Computed values

[rVV10] C2H6Cl5TaTe (Cmc21), at 1 GPa: lowest optical phonon frequency at Γ (imaginary shown as negative) = 16.53 cm^-1
[Stillinger-Weber (force field)] trigonal ZnHgCdS3 (P3m1): lowest optical phonon frequency at Γ (imaginary shown as negative) = 62.80 cm^-1
[PET-MAD-S 1.6 (machine-learned potential)] rhombohedral AgBaCl6 (R-3m): lowest optical phonon frequency at Γ (imaginary shown as negative) = 43.37 cm^-1
[MACE-MPA-0 (machine-learned potential)] orthorhombic cadmium zirconate (CdZrO3) (Pnma): lowest optical phonon frequency at Γ (imaginary shown as negative) = -48.93 cm^-1